{"compound": "underdense amorphous InGaZnO₄ of density 5.24 g/cm³", "system": "O atom (bonded to 1 In, 1 Ga and 1 Zn at 1.78 to 2.31 Å), melt-quench model no. 4, without defects", "method": "r²SCAN", "remark": "such values missed their lab check; a learned potential made the glass", "electric quadrupole coupling constant C_Q of the O-17 nucleus [MHz]": 5.12, "quadrupole asymmetry parameter η": 0.70}
{"compound": "SF6 adsorbed on β-Si3N4(0001) with 6.0 F and 6.0 NH per nm²", "system": "coverage 0.67 per nm², intact", "method": "r2SCAN+rVV10", "Q_Bader(adsorbate), net [e]": -0.01, "VL shift upon adsorption [eV]": -0.10}
{"compound": "amorphous SiO₂ with 4.1×10¹⁴ OH/cm²", "system": "inhibitor layer of tris(dimethylamino)(methyl)silane (bound by SiMe(NMe2)3 + H* → SiC5H15N2* + C2H7N), cell footprint 1.45 nm²", "method": "r2SCAN+rVV10", "remark": "this method missed its lab check on layers' densities and losses; one patch of a glass that a learned potential made; the slab has a lower form", "coverage at saturation, defined by site exhaustion or by further molecules gaining over 0.7 eV less than the first [molecules per nm²]": 1.4}
{"compound": "Ru(CH₂C(CH)CH₂)* → Ru* + CH₂C(CH)CH₂* on Ru(101̄1)", "method": "r2SCAN+rVV10//rev-vdW-DF2", "remark": "this method puts whole depositions too far uphill", "Δ_rE for separately adsorbed species [eV]": 0.08}
{"compound": "CHOH adsorbed on the Ir(111) surface precovered with 7.8 × 10^14 CH/cm²", "system": "1.03 nm² of surface per periodic cell", "method": "optB88-vdW//rev-vdW-DF2", "remark": "the same calculation in rev-vdW-DF2 missed its lab check on clean surfaces", "reaction energy to form it from the gases CH₄, H₂O and H₂ [eV]": 1.28, "ΔE_ads relative to the clean surface (positive = weaker adsorption) [eV]": 0.36}
{"compound": "cubic strontium titanium oxide", "system": "titanium-site ruthenium (Ru_Ti), each chemical potential set to the energy per atom of the pure element", "method": "HSE", "remark": "a hybrid suits this metal reservoir poorly; not checked against measurements", "formation energy with the Fermi level at midgap [eV]": 6.52, "thermodynamically stable charge state at E_F = E_VBM + E_g/2 [e]": 1, "formation energy (charge +3, Fermi level at VBM) [eV]": 3.86, "formation energy (charge +2, Fermi level at VBM) [eV]": 4.26, "formation energy (charge +1, Fermi level at VBM) [eV]": 4.85, "formation energy (charge 0, Fermi level at VBM) [eV]": 6.81}
{"compound": "CdPd3O4", "space_group": "Pm-3n", "system": "r2SCAN structure", "method": "LAK + Boltzmann transport with a constant mean free path", "remark": "not checked against measurements; it has a gap, or nearly one, in some functional, so may be no metal", "[ρ(B) − ρ(0)]/ρ(0) (orbital, B ⊥ J, mean of three axes, Bλ = 100 T nm) [%]": 4.5, "[ρ(B) − ρ(0)]/ρ(0) (orbital, B ⊥ J, mean of three axes, Bλ = 1000 T nm) [%]": 140, "three-axis-averaged longitudinal orbital magnetoresistance at Bλ = 100 T·nm [%]": 1.3, "three-axis-averaged longitudinal orbital magnetoresistance at Bλ = 1000 T·nm [%]": 16}
{"compound": "solid Zr(C12H20N)(C7H7) (C12H20N has SMILES CC(C)(C)c1ccc(C(C)(C)C)[n-]1, C7H7 has SMILES C1=CC=C[CH-]C=C1)", "system": "molecular solid crystallizing in P21/c, primitive cell containing 4 formula units", "method": "PBE0-D4//rev-vdW-DF2", "remark": "the same calculation in rev-vdW-DF2 missed its lab check on differences between like compounds", "static sublimation energy without vibrational contributions [kJ/mol]": 100.4, "subl. enthalpy (298 K, ΔE_static − 2RT approximation) [kJ/mol]": 95.5, "change in D4 dispersion energy on sublimation (static, gas minus crystal) [kJ/mol]": 113.2}
{"compound": "GaN (gallium(III) nitride)", "system": "nitrogen-on-gallium antisite (N_Ga), total spin moment of 1 μB in the +1 charge state and 0 μB in the 0 charge state", "method": "r²SCAN", "remark": "this method missed its lab check", "(+1/0) level relative to the valence band maximum [eV]": 1.38, "(+1/0) level's depth below the conduction band minimum [eV]": 0.98}
{"compound": "gaseous AsCl", "method": "PBE0-D3(BJ)", "total dipole moment [D]": 1.28, "E(HOMO) [eV]": -6.75, "calculated HOMO/LUMO gap, ΔE_H-L [eV]": 3.81, "zero-point correction [kJ/mol]": 2.6, "standard-state entropy at 298 K [J/(mol K)]": 248, "harmonic ν̃ of the most intense IR band [cm⁻¹]": 428}
{"compound": "aqueous conversion of [FeF(OH)(H2O)4]⁺ (octahedral, sextet) to [FeF(OH)(H2O)3]⁺ (trigonal bipyramidal, sextet)", "system": "atom balance closed with H2O(liq)", "method": "PBE0-D3(BJ)/SMD//B3LYP-D4 with no outer waters", "remark": "not checked against measurements", "standard Gibbs free energy change at 25 °C [kJ/mol]": 15.5}
{"compound": "F in place of one Mo atom in the top plane of the Mo(110) surface", "system": "F relaxes off the site", "method": "rev-vdW-DF2", "remark": "metastable, as the impurity lies lower away from the site", "vertical offset of F above the highest atoms of the clean substrate [Å]": 1.32, "off-site relaxation distance of fluorine [Å]": 2.00, "d_min(F–Mo) [Å]": 2.12, "atoms-in-molecules (AIM) charge of fluorine [e]": -0.71, "maximum displacement of the host atoms [Å]": 0.10}
{"compound": "non-polar orthorhombic (Pbcn) HfO2 with Sn on 6.25% of the cation sites", "system": "stress-free, one quasi-random Hf30Sn2O64 cell", "method": "r2SCAN+rVV10", "mean q_B(Sn) [e]": 2.62, "mean q_B(Hf) [e]": 2.74, "mean q_B(O) [e]": -1.37}
{"compound": "oxidative attack of H₂O₂ on the In–As bond of the In(OH)₂(H₂O)–AsH₂ cluster model of InAs in water", "system": "3 additional explicit water molecules, 1 M etchant, stepwise oxidation", "method": "PBE0-D3(BJ)/SMD//B3LYP-D4", "remark": "this method missed its lab check; the change with temperature is unreliable; B3LYP-D4 and ωB97M-V disagree, so the saddle may be misplaced; the metal has fewer neighbors than in many solids, so may react far more easily than its film; the metal may hold too few waters; ωB97M-V's barriers on metals are below measured ones", "log10 of the reaction rate per bond in 1/s from the Eyring equation at 80 °C with 1 M etchant": -2.7}
{"compound": "clean monoclinic ZrO₂(1̄11) surface", "system": "C atom (bonded to O and Mo, and to O of the surface) of intact adsorbed Mo(CO)6, surface concentration Γ = 0.75 nm⁻²", "method": "r2SCAN ΔSCF on r2SCAN+rVV10 geometries", "remark": "not checked against measurements", "core-level C 1s binding-energy shift (relative to C bonded to O and Mo in gaseous hexacarbonylmolybdenum) [eV]": -1.42, "initial-state part of the C 1s shift (relative to C bonded to O and Mo in gaseous hexacarbonylmolybdenum) [eV]": -0.10, "final-state (screening) part of the C 1s shift (relative to C bonded to O and Mo in gaseous hexacarbonylmolybdenum) [eV]": -1.32}
{"compound": "Pt(MeCp)Me3 adsorbed on bare TiN(111), ending in Ti", "system": "coverage 1.08 per nm², reacted: split into PtC7H10 (on Ti) and 2 × CH3 (on Ti), 4 Pt-C bonds opened", "method": "rev-vdW-DF2", "remark": "the same calculation in r2SCAN+rVV10 missed its lab check; other products may be lower", "energy change on reactive adsorption of the gas-phase molecule (negative if exothermic) [eV]": -7.37}
{"compound": "the reaction Al(CH3)2Cl* → Al(CH3)Cl* + CH3* on Al-terminated θ-CuAl2(001) precovered with 21.9 Cu per nm²", "system": "1.46 nm² cell", "method": "r2SCAN+rVV10//rev-vdW-DF2", "remark": "the same calculation in rev-vdW-DF2 missed its lab check on clean surfaces' barriers; the surface itself rearranges; the layer rearranges into a lower form than its reference; an adsorbed state may be short-lived; it may split as it lands; the layer has a lower arrangement that the search missed; the barrier may be too high, as the path starts above the reactants' lowest state; counts from the reactant's rearranged layer; the top may be too high, as its layer is in a higher form than the reactant's; the layer is metastable", "intrinsic activation energy of the surface step, from the adsorbed reactant [eV]": 0.57}
{"compound": "AlClI2 adsorbed on Al-terminated Al3Ti(110)", "method": "optB88-vdW//rev-vdW-DF2", "remark": "the same calculation in rev-vdW-DF2 missed its lab check on binding energies; some starts fell apart, so it may be short-lived", "harmonic free energy of adsorption at 10 Pa and 200 °C [eV]": -0.92, "harmonic free energy of adsorption at 10 Pa and 300 °C [eV]": -0.65, "harmonic free energy of adsorption at 10 Pa and 400 °C [eV]": -0.38}
{"compound": "first intermediate of Si-N bond cleavage by H₃PO₄ in the silicon nitride cluster model Si(NH₂)(OH)₂-NHSiH₃ in water", "system": "3 further explicit waters, etchant at 1 mol/L, associative path; at this point: adduct", "method": "B3LYP-D4/C-PCM", "Si(central)–N(leaving) bond length [Å]": 1.728}
{"compound": "amorphous In2O3", "system": "reaction In-O + H2O → In-OH + H-O of one molecule with one In-O bond, at one 2.02 Å bond picked for a low transition state, with the attacked In bonded to 6 O, and the leaving O to 3 In at angles of 98° and 138° to the bond, at the transition state", "method": "r2SCAN+rVV10", "remark": "a learned potential made the glass; other bonds change too; the attacked bond doesn't fully break", "q_Bader(attacked In) [e]": 1.93, "AIM charge on the departing oxygen atom [e]": -1.34, "Bader charge q of the O from the incoming molecule [e]": -1.28, "partial charge (Bader) on the transferred H [e]": 0.65}
{"compound": "bare W(110)", "system": "reaction Hf(NMe2)4 → Hf(NMe2)3* + NMe2* (Hf(NMe2)4 = tetrakis(dimethylamido)hafnium) at a full inhibitor layer of butylamine (bound by BuNH2 → C4H10N* + ½ H2; 6.1 per nm²), 1.48 nm² cell, gas at 10 Pa", "method": "transition-state theory on r2SCAN+rVV10", "remark": "not checked against measurements; a surface atom is drawn up, over an unknown barrier; from a constrained structure, not a true saddle; the final products' energy is unknown; with estimated vibrations", "common logarithm of the net per-site reaction rate in s⁻¹ at 150 °C, competition from other reactions ignored": -113.9, "common logarithm of the net per-site reaction rate in s⁻¹ at 250 °C, competition from other reactions ignored": -93.5, "common logarithm of the net per-site reaction rate in s⁻¹ at 350 °C, competition from other reactions ignored": -79.6}
{"compound": "hydrogen-terminated silicon (110) with one Si-H bond per top-layer atom", "system": "etch step (*Si)(*SiH)2SiH + HF(g) → (*SiH)2SiHF + *SiH (HF breaking the Si-Si back bond), computational cell spanning 1.25 nm² in the surface plane", "method": "HSE06-D3(BJ)//r2SCAN+rVV10 with a CCSD(T) cluster correction", "remark": "r2SCAN+rVV10 missed its lab check on barriers", "intrinsic activation barrier (referenced to the adsorbed reactants) [eV]": 2.16, "ΔE_TS vs. isolated reactants [eV]": 2.06, "ΔE‡_rev [eV]": 2.61}
{"compound": "Cu (copper)", "space_group": "Fm3̄m, no. 225", "system": "step edge parallel to [11̄2] between (110) terraces, one atomic layer in height, derived from (11 9 1̄) without reconstruction, steps separated by terraces of width 10.3 Å", "method": "GGA-PBEsol", "reduction in step energy per period due to relaxation [meV]": 14, "additional missing neighbours per period along the step compared with the terraces (within 3.03 Å)": 1, "period along the step edge [Å]": 4.37, "step height h [Å]": 1.26}
{"compound": "isolated N⁰–N⁰ atom pair", "system": "lowest electronic state found, relative to the separated-atom limit", "method": "scalar-relativistic ωB97M-V", "remark": "not checked against measurements", "pair interaction energy at an interatomic distance of 0.25 Å [eV]": 761.1, "pair interaction energy at an interatomic distance of 0.3 Å [eV]": 519.5, "pair interaction energy at an interatomic distance of 0.35 Å [eV]": 374.2, "pair interaction energy at an interatomic distance of 0.4 Å [eV]": 274.0, "pair interaction energy at an interatomic distance of 0.45 Å [eV]": 196.9, "pair interaction energy at an interatomic distance of 0.5 Å [eV]": 138.3}